According to r²SCAN+rVV10, single Cl atom on free-standing 1L h-BN with a 5-7-7-5 Stone–Wales defect (as landed from below on the face-asymmetric relaxed defect (upper side defined)) (remark: bonds of the sheet break open; new bonds form within the sheet; the atom heals the defect) has a theoretical Γ-point band gap (72-atom sheet supercell) of 0.88 eV.
At the RPBE//r²SCAN+rVV10 level, the etch step *TiCl + HF(g) → *TiCl-F + H (on 1 O) (HF splitting its H-F bond) on chlorinated (110) surface of rutile TiO₂ bearing 2.6 Cl/nm² at terminal sites and 2.6 Cl/nm² at bridging sites (surface area of 1.15 nm² per cell) (remark: not checked against measurements; a barrierless path may exist; a higher saddle may lie on the way; includes the strain of a crowded layer; sensitive to the slab's thickness; the saddle covers only a later part of the step; the saddle may be that of another motion) shows an intrinsic activation energy (relative to the adsorbed reactant) of 0.24 eV and a transition-state energy relative to the separated reactants of 0.01 eV.
At the DD-r²SCAN + one-dimensional multiphonon theory with HSE06 coupling level, the B_Si–O_N center in beta-Si₃N₄ (N site type: 3 × Si at mean 1.74 Å, spin polarization 1 μB at q = -1 and 0 μB at q = -2, metastable minimum used for q = -1) (remark: one charge is never the lowest (negative U); the pair isn't bound at some charges; such values missed their lab check badly, and real capture can be far faster) shows an electron capture cross section by direct multiphonon emission at 300 K for the defect in charge state -1 of 2.1e-17 cm².
According to BEEF-vdW on rev-vdW-DF2 geometries, an ordered monolayer of the carboxylic acid C12H25NO2 (R-COOH → RCOO* + H*, R = 11-aminoundecyl, H* on a surface anion) on unmodified AlN (10-10) surface (3.24 molecules/nm², 1 per cell) (remark: not checked against measurements) has a SAM formation energy per molecule vs the unfunctionalized surface and gas-phase precursor (negative if exothermic) of -5.10 eV.
According to rev-vdW-DF2, Ir in place of one Ti atom 1.8 Å below the Si-terminated C54-TiSi2(111) surface (axes a < b < c) (remark: the clean surface is partly reconstructed) has a nearest Ir–Ti separation of 3.00 Å.
At the PBEsol on HSE06 geometries level, Mg on Al's site next to Zn on Al's site in alpha-Al2O3 (space group R-3c) (charge +1, spin 3/2, about C1 symmetry) shows a N↑ − N↓ summed over all Al atoms of -0.01 electrons, a N↑ − N↓ summed over all Mg atoms of 0.01 electrons, a N↑ − N↓ summed over all O atoms of 2.83 electrons and a N↑ − N↓ summed over all Zn atoms of 0.18 electrons.
At the DD-r²SCAN level, O_F in fluorite CaF₂ (spin magnetic moments of 0 and 1 μB in charge states +1 and 0, respectively) shows an ε(0/1+) − E_v of 3.96 eV and an E_c − ε(0/1+) of 8.80 eV.
According to PBE0-D3(BJ)/SMD//B3LYP-D4, the aqueous cleavage of the Si-O bond of Si(CH3)(OH)2-OSiH3 (a cluster model of a low-k organosilicate) by H2O2 (keeping its O-O bond) (3 additional explicit water molecules, 1 M etchant, associative mechanism) (remark: this method missed its lab check; the change with temperature is unreliable) has a log10 of the Eyring rate constant per bond (s⁻¹) at 80 °C and 1 M etchant of -3.2.